DFT-PBEsol predicts that monoclinic ScAlMg3O6 (Cm, No. 8) has an a of 5.658 Å, a unit cell dimension b of 3.267 Å, a c of 13.85 Å, a mass density of 3.154 g/cc, a mean nearest-neighbor separation of 1.967 Å and an average distance from Sc to its 5 nearest neighbors of 1.977 Å. DFT-r2SCAN gives a neutral oxygen monovacancy in cubic hafnium silicate (F-43m, No. 216) (24-atom supercell, referenced to the pure elements) (remark: doubtful: it includes the strain energy of another functional's geometry) a formation energy E_f of 6.4 eV. DFT-PBE predicts that orthorhombic hafnium germanate(010) (Cmmm, No. 65) (film thickness 6.7 Å) has a surface energy σ of 0.8 J m⁻². DFT-PBEsol gives the (110) surface of BeSnP2 (I-42d) (9.5 Å film) a mean nearest-neighbor separation of 2.232 Å, a height difference between the highest and lowest nuclei in the film of 8.139 Å and a separation of the closest pair of atoms of 2.114 Å. PET-OMAD-S (machine-learned potential) gives orthorhombic AlCuTi2(110) (Pmmm, No. 47) (film thickness 4.7 Å) a surface energy σ of 1.7 J m⁻². HSE06@PBE predicts that monoclinic Zn5HgTe6(010) (Cm, No. 8) (film thickness 6.5 Å) has an EA of 3.4 eV. DFT (LDA) predicts that a freestanding sheet of GaIn3Se3S (remark: doubtful) has an IP of 6.3 eV. PBE+D4 gives the (110) surface of diaspore (HAlO2) (Pnma) (6.9 Å film) (remark: doubtful: it includes the strain energy of another functional's geometry) a surface energy σ of 2.4 J m⁻². In experiments on HAlO2 (boehmite, Cmcm), the mean surface energy is 0.5 J/m² (surface enthalpy). r2SCAN+D3(BJ) predicts that a sheet of H4MgCdO4 (C2/m) (2 layers) has a thickness t measured between outermost atomic centres of 8.743 Å and a mean interlayer distance of 4.598 Å. DFT-r2SCAN predicts that rhombohedral ordered Mg0.5Cd0.5S(11-20) (R3m, No. 160) (film thickness 8.1 Å) has an EA of 3.6 eV. PET-OMAD-S (machine-learned potential) gives the (0001) surface of NbMo2 (P-3m1) (11.2 Å film) a surface energy σ of 3.2 J m⁻². DFT (LDA) predicts that a (001)-oriented slab of indium (approximately 11 Å thick, with Sn on the outermost In sites) (remark: doubtful: the k-mesh, or the interpolation on it, may be too coarse) has a N(E) within ~0.2 eV of EF of 0.495 states/eV per atom.